We ran rev-vdW-DF2 on ordered Hf<sub>0.2</sub>Ti<sub>0.8</sub>Te<sub>2</sub> (P-3m1) and found that its near-Fermi-level density of states (DOS, window half-width ≈ 0.4 eV) is 0.501 states/eV per atom.

We ran DFT-PBEsol on PtZnPb<sub>2</sub>O<sub>6</sub> (R3) (R3 configuration, 47% heteroatomic pairs) and found that its near-Fermi-level density of states (DOS, window half-width ≈ 0.4 eV) is 0.216 states/eV per atom and its energy relative to the R3 ordering with 68% unlike pairs is 13.38 meV atom⁻¹.

When Lu<sub>3</sub>O<sub>8</sub> (P-62m) is calculated with DFT-PBEsol, the near-Fermi-level density of states (DOS, window half-width ≈ 0.4 eV) is 0.979 states/eV per atom.

When MgSnS<sub>2</sub> (Pmmm) is calculated with DFT-r2SCAN, the near-Fermi-level density of states (DOS, window half-width ≈ 0.4 eV) is 0.053 states/eV per atom.

We ran DFT-r2SCAN on ZrTiN2 (Cm) and found that its near-Fermi-level density of states (DOS, window half-width ≈ 0.4 eV) is 0.391 states/eV per atom and its energy per atom referenced to the C2 atomic arrangement is -7.344 meV atom⁻¹.

We ran DFT-HSE06 on Ti<sub>4</sub>CoCu<sub>8</sub>Al<sub>3</sub> (P4/mmm) (biaxial ε<sub>∥</sub> = +1.6%, (001) plane) (remark: doubtful: the cells may be in different spin or electronic states, so their differences needn't come from the stated change) and found that its near-Fermi-level density of states (DOS, window half-width ≈ 0.4 eV) is 0.394 states/eV per atom, its spin polarisation near the Fermi level is 8.44 % and its largest atomic spin magnetic moment is 2.214 μ_B.

We ran vdW-DF-cx on TaMoW<sub>2</sub>Co<sub>8</sub> (P3m1) (remark: doubtful: the average over energy may be far from the value at the Fermi level itself, and can even change the other way) and found that its near-Fermi-level density of states (DOS, window half-width ≈ 0.4 eV) is 1.481 states/eV per atom.

We ran DFT-r2SCAN on Mn<sub>2</sub>Fe<sub>3</sub>Pt<sub>3</sub> (R3m) (external pressure of 9 GPa) and found that its near-Fermi-level density of states (DOS, window half-width ≈ 0.4 eV) is 0.586 states/eV per atom and its largest atomic spin magnetic moment is 3.681 μ_B.

We ran DFT (LDA) on TaMnSe<sub>5</sub> (P2<sub>1</sub>/m) (AFM stacking of FM (010) layers) and found that its near-Fermi-level density of states (DOS, window half-width ≈ 0.4 eV) is 0.405 states/eV per atom and its largest atomic spin magnetic moment is 3.156 μ_B.

We ran DFT (LDA) on USn<sub>3</sub> (P4/mmm) and found that its near-Fermi-level density of states (DOS, window half-width ≈ 0.4 eV) is 1.633 states/eV per atom and its largest atomic spin magnetic moment is 1.589 μ_B.

We ran DFT-r2SCAN on Ba<sub>6</sub>Ni<sub>5</sub>Se<sub>15</sub> (R32) and found that its near-Fermi-level density of states (DOS, window half-width ≈ 0.4 eV) is 0.583 states/eV per atom.

When Cu2MgSnS3Se (Cc) (on the lattice of Cu2CdSnS3Se) is calculated with DFT-HSE06, the near-Fermi-level density of states (DOS, window half-width ≈ 0.4 eV) is 0.144 states/eV per atom.

We ran r2SCAN+rVV10 on TaSn3Se8 (P-3m1) (on the lattice of TaSn3S8) and found that its near-Fermi-level density of states (DOS, window half-width ≈ 0.4 eV) is 0.174 states/eV per atom.

When HgO (Pnma) (lattice parameters set to SnO values) is calculated with rev-vdW-DF2, the near-Fermi-level density of states (DOS, window half-width ≈ 0.4 eV) is 0.433 states/eV per atom.

We ran BLYP on ordered ZrTaSi<sub>0.25</sub>Ge<sub>0.75</sub> (Pm) (lattice parameters set to Zr<sub>4</sub>Mo<sub>4</sub>SiGe<sub>3</sub> values) and found that its near-Fermi-level density of states (DOS, window half-width ≈ 0.4 eV) is 0.551 states/eV per atom.

We ran DFT-PBEsol on MnAg<sub>6</sub>Pt<sub>2</sub> (Immm) (AFM stacking of FM (001) layers) and found that its near-Fermi-level density of states (DOS, window half-width ≈ 0.4 eV) is 0.306 states/eV per atom, its largest atomic spin magnetic moment is 3.973 μ_B and its energy relative to the FM-initialized state is -9.45 meV per Mn atom.